Bi2CdCa2(100) surface (Cmc2_1), 9.5 Å thick by PBEsol => E_vac − E_VBM 3.90 eV
Mo2VNbF12 (I4/mmm) by r2SCAN (remark: not the ground state) => cell parameter a 8.136 Å, c lattice constant 8.138 Å, mean bond length at the Nb site for 6-fold coordination 2.001 Å